Calculated properties

PaMg₂Tl₃Se₆ (space group No. 12); r2SCAN+rVV10; mean Bader charge (Tl): 0.56 e; mean Bader charge (Mg): 1.68 e; mean Bader charge (Pa): 2.17 e; mean Bader charge (Se): -1.20 e
Ca₂Sr₃Ba (space group No. 123); DFT-r2SCAN; mean Bader charge (Ba): 0.41 e; mean Bader charge (Sr): 0.52 e; mean Bader charge (Ca): -0.98 e